DFT results

Ga on Sn's site in SnS2 (Fd-3m) was studied in r2SCAN, against HSE06's band edges, where its defect donor level below the conduction band edge equals 1.15 eV, its trap depth of the deepest defect level, relative to the nearest band edge equals 0.93 eV, its acceptor level above the VBM equals 0.93 eV, its classical barrier for nonradiative carrier capture equals 0.15 eV and its acceptor PL peak energy equals 0.64 eV.